Computed values

With PET-OMAD-S (machine-learned potential), we obtain for ordered Sc0.5In0.5N (space group Pna21, no. 33) a shear modulus (Hill average) of 42.50 GPa, a Young's modulus (Hill average) of 115.5 GPa, a Poisson's ratio (Hill average) of 0.359, a longitudinal speed of sound in a polycrystal of 6.058 km/s, a transverse speed of sound in a polycrystal of 2.839 km/s and an elastic Debye temperature of 387.7 K.
With PBE, we obtain for Sn3P4 (space group P63/m, no. 176) a shear modulus (Hill average) of 13.56 GPa, a Young's modulus (Hill average) of 36.49 GPa, an elastic constant C11 of 55.26 GPa, an elastic constant C12 of 34.77 GPa, an elastic constant C13 of 24.81 GPa and an elastic constant C33 of 77.13 GPa.
Calculations on ordered Y3In0.5Al0.5N4 (space group C2/m, no. 12) with PET-MAD-S 1.6 (machine-learned potential) yield a shear modulus (Hill average) of 93.41 GPa, a Young's modulus (Hill average) of 234.3 GPa, a Poisson's ratio (Hill average) of 0.254, a longitudinal speed of sound in a polycrystal of 6.868 km/s, a transverse speed of sound in a polycrystal of 3.942 km/s and an elastic Debye temperature of 546.2 K.
Calculations on ordered Al0.25In0.75Sb0.5As0.5 (space group Pm, no. 6) with PET-OMAD-S (machine-learned potential) yield a shear modulus (Hill average) of 23.42 GPa and a Young's modulus (Hill average) of 60.68 GPa.